First-principles data

[r2SCAN meta-GGA] beta′-molybdenum trioxide, hafnium incorporated on the molybdenum sublattice (Hf_{Mo}) (site 2 of 2), substituted fraction x = 1/8: lattice constant a = 7.425 Å, lattice constant b = 7.738 Å, lattice constant c = 10.77 Å, mean distance from the doped site to its 4 nearest neighbours = 2.034 Å, change in volume per atom = 4.661 %